First-principles data

With DFT-HSE06, we obtain for LuLi₅F₈ (space group I4̄m2) (remark: doubtful: two programs disagree under PBEsol) a calculated min. direct gap of 10.11 eV. Calculations on PbSi₆C₂Ge₅ (space group R3m) with GFN1-xTB (tight binding) yield a density of electronic states g(E) within roughly 0.4 eV on either side of the Fermi level of 0.106 states/eV per atom. With SevenNet-0 (machine-learned potential), we obtain for Nb₂C (space group P3̄m1) (+1.6% (101̄0) biaxial strain) a mean atomic volume of 14.6 Å³ per atom. With DFT-PBEsol, we obtain for ordered YNiGe₀.₅Si₀.₅ (space group P6̄m2) a mean atomic volume of 17.5 Å³ per atom. Calculations on TaTi₃Si₈ (space group C222) with DFT-r2SCAN yield a mass density of 5.405 g/cc, an avg. NN distance r_NN of 2.530 angstrom, a lattice parameter a of 8.250 angstrom, a b-axis length of 8.544 angstrom, a unit-cell parameter c of 4.788 angstrom and a mean bond length at the Ti site for 10-fold coordination of 2.672 angstrom. With DFT-HSE06, we obtain for ordered In₀.₅Al₀.₅Sb (space group R3m) a lowest optical phonon frequency at Γ (imaginary shown as negative) of 32.84 cm^-1. With DFT-r2SCAN, we obtain for Ta2WSi6 (space group C222) an electron-phonon coupling parameter of 0.329 and an electronic mean free path at T = 300 K of 8.175 nm. With SCAN+rVV10, we obtain for InRhPdZn (space group F-43m) a mean atomic volume of 15.0 Å³ per atom.